Simulation summary

compound  space group  case  method  remark  result
Ru2VO5  Pmn21  -  r2SCAN+U  -  volume 10.5 Å³/atom
In2N3Sc2  #164  -  r2SCAN  -  volume 13.9 Å³/atom
ordered Zr2.5Ti0.5N  #187  -  r2SCAN  the magnetic order is undecided  maximum on-site magnetic moment 0.35 μ_B; magnetisation μ_0M 0.04 T; unsigned degree of spin polarisation at E_F 8 %; ferromagnetic stabilization energy relative to the lowest competing magnetic order 0.0 meV per magnetic atom
Ta2MoFe6  P63mc  double counting: fixed, bands: pbesol, kelvin: 600  PBEsol+DMFT at 600 K with a fixed double counting, paramagnetic  -  DMFT bandgap E_g in the PM phase 0.0 eV; DMFT mass enhancement 1/Z 1.97; Sommerfeld coefficient γ per formula unit from DMFT 80.3 mJ/(mol K²); maximum persistent local moment μ_loc (one Cartesian component, paramagnetic DMFT) 0.91 μ_B; maximum instantaneous local moment along a single axis (DMFT) 2.03 μ_B
LiO3Sc2  #12  -  r2SCAN  -  volume 10.3 Å³/atom
rubidium ferrite  #4  transition: Néel  HSE06 fit to orders  -  Curie–Weiss temperature Θ_CW from a spin-model fit to HSE06 energies of magnetic orders -1317 K
Fe3In4MnO12  #59  -  r2SCAN+U+rVV10  -  E_form -1.86 eV per atom
Cd2SbAs  Pca21  (010) surface  r2SCAN+rVV10  -  E_vac − E_VBM 4.88 eV
HgCdSi2P4  I-4  -  HSE06  -  calculated smallest direct band-gap energy E_g,dir 1.99 eV
Br8GeSb  #2  -  r2SCAN+rVV10  -  crystallographic density D_x 4.06 g cm⁻³; formation energy ΔE_cp relative to the most competing phases 11 meV atom⁻¹; cohesive energy (E_coh) 2.46 eV per atom
AlCu15Fe3GaNO38Sc15Ti  #143  -  r2SCAN+U  -  volume 12.2 Å³/atom
S7TiV2  #11  -  r2SCAN+rVV10  -  crystallographic density D_x 3.38 g cm⁻³; formation energy ΔE_cp relative to the most competing phases 27 meV atom⁻¹; cohesive energy (E_coh) 4.71 eV per atom; total density of states (TDOS) at E_F 0.16 per eV per atom
C3CaMn4  #123  -  PBEsol  -  modulus of rigidity (G) 65 GPa; modulus of elasticity 171 GPa
Fr8Te3  #221  -  r2SCAN+rVV10  -  modulus of rigidity (G) 3 GPa; modulus of elasticity 8 GPa
MnSiV  #189  -  r2SCAN  -  bulk modulus K 143 GPa
Hf3MnN3  #129  -  r2SCAN  -  maximum on-site magnetic moment 2.86 μ_B; magnetisation μ_0M 0.00 T; unsigned degree of spin polarisation at E_F 0.00 %; ferromagnetic stabilization energy relative to the lowest competing magnetic order -11 meV per magnetic atom